Computed values

Compound, Symmetry, Functional, ε_1 at 633 nm, Imaginary part of the relative permittivity at 633 nm
Zr4RuRh3, P4/mmm, DFT (r2SCAN), -1.3, 13
Ir7Sc, "Fm-3m, no. 225", DFT (r2SCAN), -16, 31
Cd3Tb, "Cmcm, no. 63", DFT (r2SCAN), -7.7, 15
MgTiAu2, Fm-3m, DFT (r2SCAN), 0.27, 13
Ga3PdZr2, "P6_3/mmc, no. 194", DFT (r2SCAN), 4.3, 18
Ga7Ir4Ca3, "C2/m, no. 12", DFT (r2SCAN), -7.3, 18
Al5Ca2, "C2/m, no. 12", DFT (r2SCAN), -2.9, 30
Cu6PdMg12, "Im-3, no. 204", DFT (r2SCAN), -26, 15
Ir2SrGeSi, "P4/nmm, no. 129", DFT (r2SCAN), -6.4, 14
GaLa2Si, "Amm2, no. 38", DFT (r2SCAN), 6.9, 17
Ni12Y2P7, "P-6, no. 174", DFT (r2SCAN), -0.04, 15
Pd5In2Sb, I4/mmm, DFT (r2SCAN), -6.1, 12
Heusler Co2FeSn, Fm-3m, DFT (r2SCAN), -7.2, 30
wurtzite HgTe, -, r2SCAN+rVV10, 12, 6.9
In3Zn8Sr3, "Immm, no. 71", DFT (r2SCAN), -17, 22
In2IrRhMg4, "P-6m2, no. 187", DFT (r2SCAN), -1.8, 15
Pt3Pd9Sr, "C2/m, no. 12", DFT (r2SCAN), -10, 19
Pd2Cu3Au3, Immm, DFT (r2SCAN), -11, 14
AgAu2Sn2, Immm, DFT (r2SCAN), -25, 16
GaSc2As, "Cmcm, no. 63", DFT (r2SCAN), 7.1, 18
CrFe2Ni, Cmm2, DFT (r2SCAN), -4.9, 31
BaK2Rb3Br6, "C2/m, no. 12", r2SCAN+rVV10, 1.5, 0.35
AlHfRh2, "P4/mmm, no. 123", DFT (r2SCAN), -0.46, 15
Ta2RhAu, P4mm, DFT (r2SCAN), 12, 24
Pd4In, C2/m, DFT (r2SCAN), -9.8, 17
Al5Ag12Sr2, "R-3m, no. 166", DFT (r2SCAN), -17, 13
Sc5SbS4, "Immm, no. 71", DFT (r2SCAN), -1.3, 4.1
CsCl-type CaHg, Pm-3m, DFT (r2SCAN), -11, 6.4
IrAc2Br, "R-3m, no. 166", r2SCAN+rVV10, 6.3, 4.2
LaRhPt, P-6m2, DFT (r2SCAN), 6.1, 34
ThRhH6, R-3m, DFT (r2SCAN), 3.3, 3.0
SnPdCu2, "Pmmn, no. 59", DFT (r2SCAN), -7.7, 6.0